Simulation summary

MnFeNi6 (P4/mmm) | PBEsol | magnetization M: 1.20 μB/atom